Calculations on a Cl atom (bonded to 3 F) of intact adsorbed ClF3 on bare α-Al2O3(0001) (coverage 0.73 per nm²) with r2SCAN+rVV10 (remark: at best metastable, as a reacted form is lower) yield a length of the shortest chlorine–fluorine bond of 1.59 angstrom, a longest Cl–F bond of 1.94 angstrom and a vertical position with respect to the top non-H surface atom prior to adsorption of 2.5 angstrom.

With r2SCAN-D4/SMD//B3LYP-D4, we obtain for the aqueous-phase reaction between HF and Hf(OH)3(OAl(OH)2(H2O)) producing Al(OH)3(H2O) and HfF(OH)3 (1 mol dm⁻³ in pure water, undissociated forms, no explicit solvent) (remark: checked against only a few measurements; the continuum hydrates HF too weakly) a ΔG at 25 °C of -40.4 kJ mol⁻¹.

Calculations on an O atom (neighbours Ga at 1.87 Å (which has 4 O), Ga at 1.88 Å (3 O), In at 2.12 Å (5 O); 3.14 Å from the defect) at an O vacancy holding one H (charge 0; as H on metal; the missing O was bonded to 1 Ga and 2 Zn; nearest metals Ga at 1.8 Å, Zn at 1.9 Å, Zn at 2.1 Å, Zn at 2.8 Å and Zn at 3.8 Å) in amorphous InGaZnO4 of low density (5.24 g/cm³) with HSE06 on r2SCAN geometries (remark: a learned potential made the glass; it may ionize in a larger cell; this form is never the stable one in HSE06) yield an atomic s spin population ρ_s in the PAW sphere of 0.005 electrons and a p-projected spin density integrated over the atomic PAW sphere of 0.022 electrons.

With HSE06 on r2SCAN geometries, we obtain for an In atom (bonded to 6 O; 3.98 Å from the defect) at an O vacancy holding one H (charge +1; as H on metal; the missing O was bonded to 1 In and 2 Ga; nearest metals Ga at 2.1 Å, Ga at 2.5 Å, In at 3.1 Å, Ga at 3.2 Å and Ga at 3.6 Å) in amorphous In-Ga oxide (In:Ga = 2:1) (remark: such values missed their lab check, which had only other elements; a learned potential made the glass) a C_Q (e²qQ/h) of ¹¹⁵In of 130 MHz.

Calculations on the reaction BuPO3H2 → O2P(OH)Bu* + H* (by O-H scission, on the surface's metal atoms; BuPO3H2 = butylphosphonic acid) on bare cubic TaN(100), distorted (1.54 nm² periodic slab, gas held at 10 Pa) with transition-state theory on optB88-vdW//r2SCAN+rVV10 (remark: r2SCAN+rVV10 missed its lab check on sticking probabilities; a structure isn't fully relaxed; its electronic state is in doubt; the adsorbed molecule has all but reacted; the ideal slab's distortion is peculiar to this cell; with estimated vibrations) yield a log10 of net reaction events per site per second at 150 °C, disregarding competing reactions of 4.2, a log10 of net reaction events per site per second at 250 °C, disregarding competing reactions of 4.3, a log10 of net reaction events per site per second at 350 °C, disregarding competing reactions of 4.3 and a log10 of net reaction events per site per second at 450 °C, disregarding competing reactions of 4.2.

Calculations on the gas-phase reaction BH2(NHtBu) → BH2(NH2) + Me2C=CH2 with PBE0-D3(BJ) (remark: not checked against measurements) yield a reaction enthalpy at 298 K of 73.3 kJ mol⁻¹ and a ΔS(298 K, 1 bar) for the reaction of 171 J/(mol K).

Calculations on Ca substituting for Cd at the I2 intrinsic stacking fault on (0001) in CdS (No. 186) (defect charge of 0) with r2SCAN yield a net atomic charge of Ca from Bader analysis, site nearest the fault plane of 1.52 e, a distance between calcium and its closest atom, for Ca on the site nearest the fault plane of 2.682 angstrom, a Q_Bader(Ca), far from the fault of 1.52 e, a distance between Ca and its closest neighboring atom, far from the fault of 2.68 angstrom and a relaxation volume far from the fault of 10.0 Å^3.

With r2SCAN+rVV10//rev-vdW-DF2, we obtain for the reaction BBB* → B2* + B* on Si-terminated IrSi(011) (axes b < a < c) (remark: the same calculation in rev-vdW-DF2 missed its lab check; the saddle has no imaginary mode on a rigid slab) a barrier height from the adsorbed reactant to the transition state of 0.63 eV.

Calculations on the Si recoil in Si (No. 227) (4-fold coordinated by Si, 144 atoms in the cell, 0 K, knock-on direction ≈3° from [211] and 22° from an outward bond vector, Si atom 2.2 Å ahead and 0.9 Å off that line) with r2SCAN molecular dynamics yield a peak kinetic energy of any non-PKA atom (6.91 eV recoil) of 3.4 eV, a peak kinetic energy of any non-PKA atom (8.29 eV recoil) of 3.8 eV, a peak kinetic energy of any non-PKA atom (9.95 eV recoil) of 4.5 eV, a peak kinetic energy of any non-PKA atom (11.9 eV recoil) of 5.5 eV, a peak kinetic energy of any non-PKA atom (14.3 eV recoil) of 6.6 eV and a peak kinetic energy of any non-PKA atom (15.7 eV recoil) of 7.2 eV.

With PBEsol ΔSCF on HSE06 geometries, we obtain for a Si atom (bonded to 4 O at 1.58 to 1.66 Å; 0.3 Å into the amorphous Al2O3 from the interface) in a stack of amorphous Al2O3 on amorphous SiO2 (remark: atoms' shifts narrowly missed their lab check; one small model of the interface; the frozen core made Si's shifts 12% too large in test molecules; includes this model's interface dipole) a Si 2p core-level shift with respect to the mean binding energy in the a-SiO2 interior of 1.08 eV, an initial-state component of the silicon 2p chemical shift from the mean peak position inside the amorphous SiO2 of 1.27 eV and a final-state contribution to the Si 2p core-level shift relative to the mean line inside the amorphous SiO2 of -0.19 eV.

With PBEsol on rescaled r2SCAN geometries, we obtain for an isolated 0.64 nm thick (001) slab of TiSi2 (No. 70) (short axis a, long axis c, 3 layers of atoms, ordered N adsorption on the top surface only, areal density 5.1 at./nm², temperature 300 K, transport direction [1-10]) (remark: not checked against measurements) a Sharvin conductance per unit width of 2.39 G₀/nm, a ballistic conductance per unit area of 0.291 ×10¹⁵ S/m², a ballistic conductance per unit area normalised by its bulk value of 0.466, a σ/σ_bulk in the constant relaxation time approximation with τ = τ_bulk of 0.208 and a G_bal/G_bal,clean along the same crystal direction of 0.572.

Calculations on the reaction Al* + 3 F* + 3 C2H6(g) → Al(C2H5)3(g) + 3 HF(g) at the added Al atom (originally bonded to 5 F) on defective α-AlF3(01-12) surface with one AlF3 added as an ad-unit (cell area 1.92 nm²) with r2SCAN+rVV10 (remark: this method missed its lab check on which materials etch) yield a net reaction energy per atom removed of 9.78 eV.

Calculations on dissociative electron attachment to gas-phase SiOF(OH) yielding SiO(OH)⁻ + F with CCSD(T)//ωB97X-D3(BJ) (remark: not checked against measurements) yield a thermodynamic threshold energy at 0 K of 3.76 eV.

Calculations on the Si(NHSiH3)(OH)2-NHSiH3 + H3O⁺ acid hydrolysis reaction in water (Si–N cleavage, silicon nitride cluster model) (microsolvated by 3 extra waters, 1 mol/L etchant, associative route) with r2SCAN-D4/SMD//B3LYP-D4 (remark: this method missed its lab check; no saddle was found, so a constrained structure stands in for it) yield a ΔG‡ of TS4 (Si–N bond scission) measured from the separated reactants at 25 °C of 9.4 kJ mol⁻¹.

Calculations on rutile TiO2 with 2 Sc for Ti and 2 Sb for Ti in 8 formula units (lowest arrangement found, stress-free, space group C2/m, the ideal rutile cell's axes a ≤ b) with PBEsol (remark: not checked against measurements) yield an a-axis lattice constant of 4.672 angstrom, a length of lattice vector b of 4.672 angstrom, a cell parameter along the c axis of 3.055 angstrom, a V per formula unit of 33.33 Å^3 and a maximum angular distortion of the unit cell from 90° of 1.7 °.

With r2SCAN-D4/SMD//B3LYP-D4 with no outer waters, we obtain for the aqueous conversion of [Hf(H2PO2)(OH)3(H2O)2] (distorted octahedral, singlet, ligand bound by 1 O) to [Hf(H2PO2)(OH)3(H2O)3] (pentagonal bipyramidal, singlet, ligand bound by 1 O) (balanced by liquid water; ligand, in any protonation state: hypophosphite) (remark: not checked against measurements) a standard Gibbs free energy change at 25 °C of 24.1 kJ mol⁻¹.